DFT (PBEsol) run on Ta4AlC3 [P63/mmc] finished: DOS within ~0.4 eV of EF = 0.292 states/eV per atom